Calculated properties

According to r2SCAN meta-GGA, an In atom (neighbours O at 2.03, 2.10, 2.12 and 2.12 Å; nearest metal Zn at 3.00 Å; 2.5 Å from the defect) at an O vacancy with one H 4.1 Å away (charge 0; as H on metal; the missing O was bonded to 1 In, 1 Ga and 1 Zn; the metals nearest to the vacant site are In at 2.2 Å, Zn at 2.3 Å, In at 2.5 Å, Zn at 2.5 Å and Zn at 3.2 Å) in amorphous InGaZnO₄ quenched at 3 K/ps (remark: not checked against measurements; a learned potential made the glass; the structure isn't a minimum in HSE06; it may ionize in a larger cell; this method's Ga and In couplings were 30 to 70% too small in two measured radicals; the isotropic part lacks core polarization; this form is never the stable one in HSE06) has an isotropic hyperfine interaction with the indium-115 nucleus of 682 MHz, a principal value of A(¹¹⁵In) with the smallest magnitude of 673 MHz, a ¹¹⁵In hyperfine interaction along the principal axis of second-strongest coupling of 675 MHz and a largest-magnitude principal value of the ¹¹⁵In hyperfine tensor of 700 MHz.